* α-cristobalite SiO₂(101) surface with 2.4 OSi(CH3)3 and 2.4 OH groups per nm², O atom (in OH; bonded to H, and to C of the surface; accepting an H bond from O, donating an H bond to O) of reacted H2O2 (split into CH4O (with CH3 from the slab, with no bond to the surface) and OH (on Si)), surface concentration Γ = 0.61 nm⁻²: r²SCAN ΔSCF on r²SCAN+rVV10 geometries (remark: its lab check passed, but had no case like this; one of several forms of this termination; other products may be lower) O 1s core-electron binding energy (CEBE) from the adsorbate-free substrate's vacuum level on a scale anchored to one measured line 537.60 eV, O 1s chemical shift referenced to the substrate's own O 1s line 0.33 eV, O 1s CLS in the initial-state approximation, relative to the substrate peak -0.10 eV, final-state component of the O 1s CLS (referenced to the substrate line) 0.43 eV
* amorphous Al2O3 with 7.2 OH per nm², surface O atom (bonded to H and 2 Al; donating an H bond to I; 2.4 Å below the adsorbate-free surface's top heavy atom) beside reacted HI (split into I (with no bond to the surface) and H (on O)), coverage 0.90 per nm²: HSE06 ΔSCF on r²SCAN+rVV10 geometries (remark: its lab check passed, but had no case like this; one small patch, and a learned potential made the glass; the surface is metastable, as it has a lower form; other products may be lower) O 1s core-electron binding energy (CEBE) from the adsorbate-free substrate's vacuum level on a scale anchored to one measured line 537.96 eV, O 1s chemical shift referenced to the substrate's own O 1s line 1.97 eV
* hydroxylated monoclinic HfO₂ (1̄11) facet with 2.3 terminal OH and 2.3 μ-OH groups per nm², O atom (in Cl2HHfO; bonded to H and Hf, and to Hf of the surface) of the adsorbed product of the step O-HfCl3* + H2O → O-HfCl2(OH)* + HCl (earlier: HfCl4 binds at O-H and loses Cl as HCl), surface concentration Γ = 0.76 nm⁻²: HSE06 ΔSCF on r²SCAN+rVV10 geometries (remark: its lab check passed, but had no case like this; the product may have lower forms) O 1s core-electron binding energy (CEBE) from the adsorbate-free substrate's vacuum level on a scale anchored to one measured line 536.91 eV, O 1s chemical shift referenced to the substrate's own O 1s line 1.71 eV
* amorphous InGaZnO₄ surface at a coverage of 6.9 OH per nm², O atom (in HMoO3; bonded to Mo, and to Ga of the surface) of the adsorbed product of the step O-MoO2Cl* + H2O → O-MoO2(OH)* + HCl (earlier: MoO2Cl2 binds at O-H and loses Cl as HCl), surface concentration Γ = 0.86 nm⁻²: PBEsol ΔSCF on r²SCAN+rVV10 geometries (remark: its lab check passed, but had no case like this; one small patch, and a learned potential made the glass; the surface is metastable, as it has a lower form; the product may have lower forms) O 1s core-electron binding energy (CEBE) from the adsorbate-free substrate's vacuum level on a scale anchored to one measured line 536.08 eV, O 1s chemical shift referenced to the substrate's own O 1s line 1.43 eV